Calculated properties

ZrPdSi3 [P2/m] was studied in r²SCAN, where its average Pd-site bond length (5 nearest neighbors) equals 2.373 Å.